Calculated properties

Calculations on ordered AlP0.5As0.5 (space group Pmn21) (+0.8% biaxial strain in the (001) plane) with GGA-PBEsol yield a volume of 21.9 Å³ per atom.
Calculations on SrAl2HfO6 (space group Imm2) (+1% biaxial strain in the (100) plane) with GGA-PBE yield a volume of 10.7 Å³ per atom.
Calculations on PtPdNi2 (space group R3m) with MACE-MPA-0 (machine-learned potential) yield a volume of 13.5 Å³ per atom.
With GGA-PBEsol, we obtain for Li2BiVS6 (space group R-3) a volume of 19.2 Å³ per atom.